First-principles data

We ran r2SCAN on BaAuInSn$_{2}$ (space group No. 107) and found that its imaginary part of the interband dielectric function at 0.5 eV is 32, its imaginary part of the interband dielectric function at 0.75 eV is 33, its imaginary part of the interband dielectric function at 1 eV is 24, its imaginary part of the interband dielectric function at 1.25 eV is 18, its imaginary part of the interband dielectric function at 1.5 eV is 18 and its imaginary part of the interband dielectric function at 2 eV is 17. When Li4La3Ge4 (space group Immm) is calculated with r2SCAN, the imaginary part of the interband dielectric function at 0.5 eV is 20, the imaginary part of the interband dielectric function at 0.75 eV is 15, the imaginary part of the interband dielectric function at 1 eV is 12, the imaginary part of the interband dielectric function at 1.25 eV is 12, the imaginary part of the interband dielectric function at 1.5 eV is 13 and the imaginary part of the interband dielectric function at 2 eV is 14. We ran r2SCAN on Pd2Pt3Ge2 (space group C2/m) and found that its imaginary part of the interband dielectric function at 3 eV is 12 and its imaginary part of the interband dielectric function at 5 eV is 7.9. We ran r2SCAN on SrBiO3 (space group R-3) and found that its imaginary part of the interband dielectric function at 0.5 eV is 19, its imaginary part of the interband dielectric function at 0.75 eV is 3.7, its imaginary part of the interband dielectric function at 1 eV is 0.84, its imaginary part of the interband dielectric function at 1.25 eV is 0.39, its imaginary part of the interband dielectric function at 1.5 eV is 0.18 and its imaginary part of the interband dielectric function at 2 eV is 0.02.